DFT results

- clean ruthenium (0001) surface, reaction [CH3S]* + Ru(EtCp)2 → EtCp* + [CH3S]Ru(EtCp) (Ru(EtCp)2 = bis(ethylcyclopentadienyl)ruthenium) at a full inhibitor layer of methanethiol (bound by MeSH → CH3S* + ½ H2; 6.3 per nm²), surface cell area 1.57 nm², p = 10 Pa: transition-state theory on optB88-vdW//r²SCAN+rVV10 (remark: not checked against measurements; from a constrained structure, not a true saddle; with estimated vibrations) base-10 logarithm of the unimolecular rate constant from the adsorbed state in s⁻¹ at 250 °C -27.3
- β-Si3N4(0001) with mixed OH/NH termination (6.0 and 6.0 groups per nm², respectively), reaction Mo(MeCp)(CO)2(NO) → Mo(MeCp)(CO)(NO)* + CO (Mo(MeCp)(CO)2(NO) = dicarbonyl(methylcyclopentadienyl)(nitrosyl)molybdenum), surface cell area 1.50 nm², p = 10 Pa: transition-state theory on HSE06-D3(BJ)//r²SCAN+rVV10 (remark: r2SCAN+rVV10 missed its lab check on sticking probabilities; a lower path may exist; the slab has a lower form; with estimated vibrations) base-10 logarithm of the unimolecular rate constant from the adsorbed state in s⁻¹ at 250 °C -2.0
- a-WO3 surface (4.1 OH nm⁻²) representing the native oxide of tungsten, reaction [C2H3O2]* + Ru(tmm)(CO)3 → [C2H3O2]Ru(tmm)(CO)2* + CO (Ru(tmm)(CO)3 = tricarbonyl(trimethylenemethane)ruthenium) at a full inhibitor layer of acetic acid (bound by AcOH + OH* → C2H3O2* + H2O; 3.4 per nm²), surface cell area 1.46 nm², p = 10 Pa: transition-state theory on HSE06-D3(BJ)//r²SCAN+rVV10 (remark: not checked against measurements; an unconfirmed saddle; one patch of a glass that a learned potential made; with estimated vibrations) base-10 logarithm of the unimolecular rate constant from the adsorbed state in s⁻¹ at 250 °C -6.1
- amorphous Al2O3 film surface with an areal OH density of 7.2/nm², reaction O-H* + Ru(EtCp)2 → O-Ru(EtCp)* + EtCpH (Ru(EtCp)2 = bis(ethylcyclopentadienyl)ruthenium) at a full inhibitor layer of acetic acid (bound by AcOH + OH* → C2H3O2* + H2O; 5.4 per nm²), surface cell area 1.11 nm², p = 10 Pa: transition-state theory on optB88-vdW//r²SCAN+rVV10 (remark: not checked against measurements; crowded by its periodic images; from a constrained structure, not a true saddle; one patch of a glass that a learned potential made; the reference layer relaxed to a lower form; the slab has a lower form; with estimated vibrations) base-10 logarithm of the unimolecular rate constant from the adsorbed state in s⁻¹ at 250 °C -45.9
- amorphous HfO2 film surface with an areal OH density of 6.7/nm², reaction O-[C4H12NSi]* + Hf(NMe2)4 → O-Hf(NMe2)3* + [C4H12NSi]NMe2 (Hf(NMe2)4 = tetrakis(dimethylamido)hafnium) at a full inhibitor layer of bis(dimethylamino)dimethylsilane (bound by SiMe2(NMe2)2 + H* → SiC4H12N* + C2H7N; 1.7 per nm²), less one molecule per cell,, surface cell area 1.19 nm², p = 10 Pa: transition-state theory on optB88-vdW//r²SCAN+rVV10 (remark: not checked against measurements; from a constrained structure, not a true saddle; one patch of a glass that a learned potential made; with estimated vibrations) base-10 logarithm of the unimolecular rate constant from the adsorbed state in s⁻¹ at 250 °C -6.0
- clean molybdenum (110) surface, reaction MoCp2H2 → C10H11Mo* + H* (by C-H scission; MoCp2H2 = bis(cyclopentadienyl)dihydridomolybdenum) at a full inhibitor layer of butanethiol (bound by BuSH → C4H9S* + ½ H2; 5.9 per nm²), surface cell area 1.54 nm², p = 10 Pa: transition-state theory on rev-vdW-DF2//r²SCAN+rVV10 (remark: not checked against measurements; a structure isn't fully relaxed; from a constrained structure, not a true saddle; the inhibitors move aside, over an unknown barrier; with estimated vibrations) base-10 logarithm of the unimolecular rate constant from the adsorbed state in s⁻¹ at 250 °C -35.4
- clean tungsten (110) surface, reaction [C3H8N]* + HfCp(NMe2)3 → NMe2* + [C3H8N]Hf(C5H5)(NMe2)2* (HfCp(NMe2)3 = (cyclopentadienyl)tris(dimethylamido)hafnium) at a full inhibitor layer of trimethylamine (bound by NMe3 → C3H8N* + ½ H2; 3.4 per nm²), less one molecule per cell,, surface cell area 1.48 nm², p = 10 Pa: transition-state theory on rev-vdW-DF2//r²SCAN+rVV10 (remark: not checked against measurements; with estimated vibrations) base-10 logarithm of the unimolecular rate constant from the adsorbed state in s⁻¹ at 250 °C -18.1
- bare TiN(100), reaction TiCl4 → TiCl3* + Cl* at a full inhibitor layer of acetylacetone (enol) (bound by Hacac → C5H7O2* + ½ H2; 3.4 per nm²), 1.78 nm² cell, gas at 10 Pa: transition-state theory on optB88-vdW//r²SCAN+rVV10 (remark: not checked against measurements; the adsorbed precursor is ionized, so this holds only at about one per cell; with estimated vibrations) base-10 logarithm of the unimolecular rate constant from the adsorbed state in s⁻¹ at 250 °C -3.7
- amorphous SiO2 film surface with an areal OH density of 4.1/nm², reaction [C4H12NSi]* + Ru(acac)2(CO)2 → [C4H12NSi]Ru(acac)2(CO)* + CO (Ru(acac)2(CO)2 = bis(acetylacetonato)dicarbonylruthenium) at a full inhibitor layer of bis(dimethylamino)dimethylsilane (bound by SiMe2(NMe2)2 + H* → SiC4H12N* + C2H7N; 2.1 per nm²), less one molecule per cell,, surface cell area 1.45 nm², p = 10 Pa: transition-state theory on ωB97M-V//r²SCAN+rVV10 (remark: not checked against measurements; one patch of a glass that a learned potential made; the reference layer relaxed to a lower form; the slab has a lower form; with estimated vibrations) base-10 logarithm of the unimolecular rate constant from the adsorbed state in s⁻¹ at 250 °C -8.8
- Si0.5Ge0.5(100), with OH on each dimer's Si and H on its Ge, on alternate sides of the row, reaction Ge-H* + BuSH → Ge-SBu* + H2 (BuSH = butanethiol), 1.22 nm² cell, gas at 10 Pa: transition-state theory on ωB97M-V//r²SCAN+rVV10 (remark: r2SCAN+rVV10 missed its lab check on sticking probabilities; one random arrangement of the alloy; with estimated vibrations) base-10 logarithm of the unimolecular rate constant from the adsorbed state in s⁻¹ at 250 °C -5.8
- hydroxylated m-ZrO2(-111) with 4.5 bridging OH/nm², reaction [C6H6N]* + Ru(tmm)(CO)3 → [C6H6N]Ru(tmm)(CO)2* + CO (Ru(tmm)(CO)3 = tricarbonyl(trimethylenemethane)ruthenium) at a full inhibitor layer of aniline (bound by aniline + OH* → C6H6N* + H2O; 2.3 per nm²), less one molecule per cell,, surface cell area 1.33 nm², p = 10 Pa: transition-state theory on HSE06-D3(BJ)//r²SCAN+rVV10 (remark: not checked against measurements; an unconfirmed saddle; with estimated vibrations) base-10 logarithm of the unimolecular rate constant from the adsorbed state in s⁻¹ at 250 °C -7.3
- clean copper (111) surface, reaction [C6H6N]* + HfCpCl3 → Cl* + [C6H6N]Hf(C5H5)Cl2 (HfCpCl3 = trichloro(cyclopentadienyl)hafnium) at a full inhibitor layer of aniline (bound by aniline → C6H6N* + ½ H2; 5.4 per nm²), less one molecule per cell,, surface cell area 1.48 nm², p = 10 Pa: transition-state theory on rev-vdW-DF2//r²SCAN+rVV10 (remark: not checked against measurements; a lower path may exist; with estimated vibrations) base-10 logarithm of the unimolecular rate constant from the adsorbed state in s⁻¹ at 250 °C -14.5
- (0001) surface of wurtzite CoO bearing 5.7 bridging OH groups per square nanometre, representing cobalt native oxide, reaction Ru(tmm)(CO)3 → C7H5O3Ru* + H* (by C-H scission, and then H2O leaves to the gas; Ru(tmm)(CO)3 = tricarbonyl(trimethylenemethane)ruthenium) at a full inhibitor layer of acetylacetone (enol) (bound by Hacac + OH* → C5H7O2* + H2O; 2.8 per nm²), surface cell area 1.40 nm², p = 10 Pa: transition-state theory on optB88-vdW//r²SCAN+rVV10 (remark: not checked against measurements; this method nearly closes the oxide's gap; with estimated vibrations) base-10 logarithm of the unimolecular rate constant from the adsorbed state in s⁻¹ at 250 °C -6.9
- amorphous Ta2O5 film surface with an areal OH density of 4.7/nm², reaction MoOF4 → MoOF3* + F*, surface cell area 1.27 nm², p = 10 Pa: transition-state theory on HSE06-D3(BJ)//r²SCAN+rVV10 (remark: r2SCAN+rVV10 missed its lab check on sticking probabilities; includes a surface proton's move; one patch of a glass that a learned potential made; the slab has a lower form; with estimated vibrations) base-10 logarithm of the unimolecular rate constant from the adsorbed state in s⁻¹ at 250 °C 5.0
- amorphous TiO2 film surface with an areal OH density of 4.1/nm², reaction O-H* + HfCl4 → O-HfCl3* + HCl at a full inhibitor layer of butylphosphonic acid (bound by BuPO3H2 + OH* → PC4H10O3* + H2O; 3.4 per nm²), less one molecule per cell,, surface cell area 1.46 nm², p = 10 Pa: transition-state theory on optB88-vdW//r²SCAN+rVV10 (remark: not checked against measurements; from a constrained structure, not a true saddle; one patch of a glass that a learned potential made; the products lie above the transition state; the reference layer relaxed to a lower form; with estimated vibrations) base-10 logarithm of the unimolecular rate constant from the adsorbed state in s⁻¹ at 250 °C -5.1